Calculated properties

Q: What does DFT (r2SCAN) give for Al12Y17 (I-43m)?
A: The Y 4d PDOS per atom integrated over occupied states is 2.2, the E_F-referenced center of mass of the occupied Y 4d partial DOS is -1.27 eV, the Al 3p PDOS per atom integrated over occupied states is 2.3 and the E_F-referenced center of mass of the occupied Al 3p partial DOS is -2.22 eV.